- amorphous Ga0.6Sc0.4O1.5 on GaN: r2SCAN with hybrid band edges (remark: a learned potential made the glass) valence band discontinuity (hole barrier) 1.173 eV